amorphous Ge38In19Se43; r²SCAN (remark: a learned potential made the glass); dielectric constant κ (static) 23.8
melt-quenched amorphous 39Nb₂O₅–35La₂O₃–26Al₂O₃ (mol%); r²SCAN (remark: a learned potential made the glass); dielectric constant κ (static) 19.9
amorphous In55Ge21Sn14W10 oxide; r²SCAN (remark: a learned potential made the glass); dielectric constant κ (static) 14.4
melt-quenched amorphous 62.6SiO₂–22.7Al₂O₃–14.7ZrO₂ (mol%); r²SCAN (remark: a learned potential made the glass); dielectric constant κ (static) 6.60
amorphous La54Y36Sr10 oxide; r²SCAN (remark: a learned potential made the glass); dielectric constant κ (static) 23.2
melt-quenched amorphous Ge₂₁Sn₆S₄₅Se₂₈; r²SCAN (remark: a learned potential made the glass); dielectric constant κ (static) 7.20
melt-quenched amorphous 44.8Al₂O₃–43.3HfO₂–4.5Y₂O₃–7.5SrO (mol%); r²SCAN (remark: a learned potential made the glass); dielectric constant κ (static) 11.8
glassy Si29Ca11.3O40.6N19.1; r²SCAN (remark: a learned potential made the glass); dielectric constant κ (static) 8.06
amorphous Si90C10 at 2.368 g/cm³; r²SCAN (remark: a learned potential made the glass); dielectric constant κ (static) 16.0
melt-quenched amorphous Y₀.₅₅Si₀.₃₈Al₀.₀₇O₁.₄₂₆N₀.₁₇₆; r²SCAN (remark: a learned potential made the glass); dielectric constant κ (static) 12.9
amorphous Al89Si11 oxide; r²SCAN (remark: a learned potential made the glass); dielectric constant κ (static) 7.27
melt-quenched amorphous Ge₁₈Se₈₂; r²SCAN (remark: a learned potential made the glass); dielectric constant κ (static) 7.65
amorphous Ta56Al30Si14 oxide; r²SCAN (remark: a learned potential made the glass); dielectric constant κ (static) 13.2
melt-quenched amorphous 47.1In₂O₃–32.4MgO–20.6SnO₂ (mol%); r²SCAN (remark: a learned potential made the glass); dielectric constant κ (static) 15.5
melt-quenched amorphous Si₀.₇₉Y₀.₂₁O₀.₅₅N₀.₈₉₇; r²SCAN (remark: a learned potential made the glass); dielectric constant κ (static) 9.94
melt-quenched amorphous 63.9Ta₂O₅–36.1SiO₂ (mol%); r²SCAN (remark: a learned potential made the glass); dielectric constant κ (static) 14.6